wolframite InTaO4 (P2/c), on the r2SCAN structure / r²SCAN with independent particles and HSE06's gap, where absorption reaches 1 per μm (remark: by direct transitions alone, 0.21 eV above the indirect gap) / theoretical optical band gap energy 5.53 eV